When the mercury beryllium selenide Hg$_3$BeSe$_4$ [I$\bar{4}$2m, tetragonal] is calculated with HSE06 with spin-orbit coupling where it matters, at 300 K, the m*$_{DOS}$,h (HSE06) is 0.46 mₑ.

When Li11CuMo6O24 [P1] (carriers: holes) is calculated with HSE06 with spin-orbit coupling where it matters, at 300 K, the m*$_{DOS}$,h (HSE06) is 23.30 mₑ.

We ran HSE06 with spin-orbit coupling where it matters, at 300 K on Be4ZrN4 [C2/c] and found that its m*$_{DOS}$,h (HSE06) is 0.97 mₑ.

We ran HSE06 with spin-orbit coupling where it matters, at 300 K on Al$_3$PS$_3$ [Pmn2$_1$, orthorhombic] and found that its m*$_{DOS}$,h (HSE06) is 2.79 mₑ.

We ran HSE06 with spin-orbit coupling where it matters, at 300 K on Mg$_2$Be$_6$Te$_3$Se$_5$ [P1, triclinic] and found that its m*$_{DOS}$,h (HSE06) is 0.66 mₑ.

We ran HSE06 with spin-orbit coupling where it matters, at 300 K on the magnesium arsenide MgAs$_2$ [I4$_1$22, tetragonal] and found that its m*$_{DOS}$,h (HSE06) is 0.42 mₑ.

When the zinc beryllium sulfide ZnBeS$_2$ [Pmc2$_1$, orthorhombic] is calculated with HSE06 with spin-orbit coupling where it matters, at 300 K, the m*$_{DOS}$,h (HSE06) is 0.91 mₑ.

When MgBe$_4$Se$_2$S$_3$ [C2, monoclinic] is calculated with HSE06 with spin-orbit coupling where it matters, at 300 K, the m*$_{DOS}$,h (HSE06) is 0.88 mₑ.

When Mg$_3$SeS$_2$ [Immm, orthorhombic] is calculated with HSE06 with spin-orbit coupling where it matters, at 300 K, the m*$_{DOS}$,h (HSE06) is 1.82 mₑ.

We ran HSE06 with spin-orbit coupling where it matters, at 300 K on InAlP2 [I-42d] and found that its m*$_{DOS}$,h (HSE06) is 0.96 mₑ.

When SrAg$_2$GeS$_4$ [I$\bar{4}$2m, tetragonal] is calculated with HSE06 with spin-orbit coupling where it matters, at 300 K, the m*$_{DOS}$,h (HSE06) is 0.50 mₑ.

When ordered Ga$_{0.5}$Al$_{0.5}$N [Pna2$_1$, orthorhombic] is calculated with HSE06 with spin-orbit coupling where it matters, at 300 K, the m*$_{DOS}$,h (HSE06) is 1.60 mₑ.

We ran HSE06 with spin-orbit coupling where it matters, at 300 K on the magnesium zinc beryllium telluride Mg$_2$ZnBeTe$_4$ [I$\bar{4}$, tetragonal] and found that its m*$_{DOS}$,h (HSE06) is 0.91 mₑ.

We ran HSE06 with spin-orbit coupling where it matters, at 300 K on CdBeTe2 [Pna21] (carriers: holes) and found that its m*$_{DOS}$,h (HSE06) is 0.45 mₑ.

When CdSiP$_2$ [Pna2$_1$, orthorhombic] (carriers: holes) is calculated with HSE06 with spin-orbit coupling where it matters, at 300 K, the m*$_{DOS}$,h (HSE06) is 0.66 mₑ.

When Mg$_6$ZnAlSbTe$_7$ [Pmn2$_1$, orthorhombic] is calculated with HSE06 with spin-orbit coupling where it matters, at 300 K, the m*$_{DOS}$,h (HSE06) is 0.56 mₑ.

When the magnesium zinc beryllium selenide MgZnBe$_2$Se$_4$ [Pc, monoclinic] (carriers: holes) is calculated with HSE06 with spin-orbit coupling where it matters, at 300 K, the m*$_{DOS}$,h (HSE06) is 0.78 mₑ.

We ran HSE06 with spin-orbit coupling where it matters, at 300 K on AgMgBeAlTe$_4$ [I$\bar{4}$, tetragonal] and found that its m*$_{DOS}$,h (HSE06) is 0.66 mₑ.

We ran HSE06 with spin-orbit coupling where it matters, at 300 K on the zinc beryllium selenide ZnBe$_3$Se$_4$ [I$\bar{4}$2m, tetragonal] and found that its m*$_{DOS}$,h (HSE06) is 0.59 mₑ.

We ran HSE06 with spin-orbit coupling where it matters, at 300 K on the zinc beryllium sulfide ZnBe$_2$S$_3$ [Imm2, orthorhombic] and found that its m*$_{DOS}$,h (HSE06) is 1.02 mₑ.

When CuAlSeS [I2$_1$2$_1$2$_1$, orthorhombic] is calculated with HSE06 with spin-orbit coupling where it matters, at 300 K, the m*$_{DOS}$,h (HSE06) is 1.24 mₑ.

We ran HSE06 with spin-orbit coupling where it matters, at 300 K on Mg$_4$InAsTe$_4$ [Cmc2$_1$, orthorhombic] (carriers: holes) and found that its m*$_{DOS}$,h (HSE06) is 1.40 mₑ.

We ran HSE06 with spin-orbit coupling where it matters, at 300 K on Tl4In3AlS8 [P63/mmc] and found that its m*$_{DOS}$,h (HSE06) is 1.02 mₑ.

We ran HSE06 with spin-orbit coupling where it matters, at 300 K on MgBe3Te4 [I-42m] and found that its m*$_{DOS}$,h (HSE06) is 0.52 mₑ.